Computed values

Crystal; Symmetry; Method; Formation enthalpy [eV/atom]
strontium polonide (SrPo); Fm-3m, #225; HSEsol; -1.72